GLLB-SC gives orthorhombic InOF (Fddd, No. 70) ((010)-plane biaxial strain: -0.75%) a calculated smallest direct gap of 3.336 eV.

PET-OMat-S+D3(BJ) (machine-learned potential) gives orthorhombic SrZrO3 (Pnma, No. 62) (uniaxially strained by -0.75% along [010]) an energy relative to the unstrained cell of 0.554 meV/atom and a uniaxial stress, positive in tension of -1.718 GPa.